- Sc6GeTe5 (C2/m): r2SCAN average interband dielectric loss factor ε″ over the 800–2500 nm band 14
- Ba2CaBiO5 (barium calcium bismuth oxide) (Cmc2_1): r2SCAN O 2p electron count per atom (filled states) 5.2, occupied O 2p band centre relative to EF -2.59 eV
- Ag2InSiTe4 (Fmm2): r2SCAN+rVV10 K0 40 GPa
- ZrVS4 (zirconium vanadium sulfide) (C2/m): HSE06 calculated VBM–CBM gap 0.25 eV
- SrRhGe (strontium rhodium germanide) (P2_13): r2SCAN mean Bader atomic volume of strontium 20.2 Å^3, mean Bader atomic volume of rhodium 27.1 Å^3, mean Bader atomic volume of germanium 24.0 Å^3
- FeP4 (P21/c): r2SCAN + SOC spin-splitting energy ΔE (VB) 0.00 meV, spin-splitting parameter α of the valence band 0.00 eV Å, SOC-induced conduction-band spin splitting 0.00 meV, spin-splitting coefficient αCB 0.00 eV Å
- CaMnCuAs2 (I-4m2): r2SCAN wavelength of the dip in R(λ) 650 nm, dip reflectivity R_dip 32 %
- Ag3SeO3F3 (R3): HSE06 calculated VBM–CBM gap 1.02 eV